Within r2SCAN, ScNbGe (space group I4/mmm) is found to have a volume of 18.9 Å³ per atom.
C14 Fe2Sc was studied in r2SCAN, where its bulk modulus equals 111 GPa.
Within DD-RSH-CAM with spin-orbit coupling, monoclinic CsHS3 (space group P21) is found to have a theoretical excess of the least direct gap over the band gap by DD-RSH-CAM of 0.28 eV.
Within LDA, rhombohedral Y4Sb3 (space group R-3m) is found to have a magnetic moment of 0.00 μB per atom.